Simulation summary

We ran PET-OMat-S (machine-learned potential) on Pt3Si2 (space group Cmcm, No. 63) and found that its G_VRH is 71.08 GPa, its Hill-averaged Young's modulus is 190.9 GPa, its frequency of the highest optical mode at Γ in the computed cell is 374.8 1/cm, its Poisson's ratio (Hill) is 0.343, its polycrystalline longitudinal sound velocity is 4.613 km/s and its aggregate shear-wave velocity V_S is 2.254 km/s.
When SnSi3O8 (space group Cmmm, No. 65) is calculated with r²SCAN, the G_VRH is 175.2 GPa, the Hill-averaged Young's modulus is 434.6 GPa, the Poisson's ratio (Hill) is 0.240, the polycrystalline longitudinal sound velocity is 9.932 km/s and the aggregate shear-wave velocity V_S is 5.807 km/s.
When Hf4SiC2As (space group P-6m2, No. 187) is calculated with PET-OMat-S (machine-learned potential), the G_VRH is 99.07 GPa, the Hill-averaged Young's modulus is 248.1 GPa, the elastic stiffness constant C11 is 262.6 GPa, the elastic stiffness constant C12 is 103.3 GPa, the elastic stiffness constant C13 is 115.7 GPa and the elastic stiffness constant C33 is 316.1 GPa.
When LaPtNiSi (space group R3m, No. 160) is calculated with PET-OMat-S (machine-learned potential), the G_VRH is 26.72 GPa, the Hill-averaged Young's modulus is 73.95 GPa, the elastic stiffness constant C11 is 167.8 GPa, the elastic stiffness constant C12 is 85.50 GPa, the elastic stiffness constant C13 is 75.48 GPa and the elastic stiffness constant C33 is 147.8 GPa.